Simulation summary

r2SCAN gives VBa2Se3S [P21, no. 4] an atomic volume of 30.3 A^3/atom.